Task: estimate the HSE06 result for oxygen-vacancy–hydrogen complex near the interface of an amorphous HfO2 film on amorphous InGaZn4O7 (within non-crystalline HfO2, 1.8 Å from interface no. 1) (remark: one site in one model; the defect moves or rebonds away from this site; a lower structure may be missing; the passivant doesn't stay bonded at the defect; not checked against measurements).
Answer: H dissociation energy to interstitial H 4.7 Å into a-HfO2, EF at the VBM of a-InGaZn4O7 -0.77 eV, E_bind (> 0 if bound) relative to interstitial H 4.7 Å into amorphous HfO2, EF at mid-gap (a-InGaZn4O7) -0.77 eV and H binding energy relative to interstitial H 4.7 Å into a-HfO2, positive if bound, EF at the CBM of a-InGaZn4O7 -0.77 eV